First-principles data

intermetallic K$_{2}$MgPb in Cmcm
functional: DFT-r2SCAN
ΔE$_{f}$: -0.24 eV/atom

yttrium nickel ruthenium boride YNi$_{2}$RuB in P4/mmm
functional: DFT-r2SCAN
ΔE$_{f}$: -0.45 eV/atom

praseodymium cobalt germanide PrCoGe in P4/nmm
functional: DFT-r2SCAN
ΔE$_{f}$: -0.58 eV/atom

francium potassium yttrium chloride Fr$_{2}$KYCl$_{6}$ in Fm$\bar{3}$m
functional: r2SCAN+rVV10
ΔE$_{f}$: -2.53 eV/atom

intermetallic V$_{13}$Fe$_{3}$ in Amm2
functional: DFT-r2SCAN
ΔE$_{f}$: -0.04 eV/atom

cesium cerium samarium sulfide Cs$_{2}$CeSm$_{2}$S$_{6}$ in C2/m
functional: r2SCAN+rVV10
ΔE$_{f}$: -2.12 eV/atom

intermetallic Y$_{3}$Zn$_{4}$In$_{2}$ in C2/m
functional: DFT-r2SCAN
ΔE$_{f}$: -0.51 eV/atom

AgIr4Te8 in F-43m
functional: r2SCAN+rVV10
ΔE$_{f}$: -0.24 eV/atom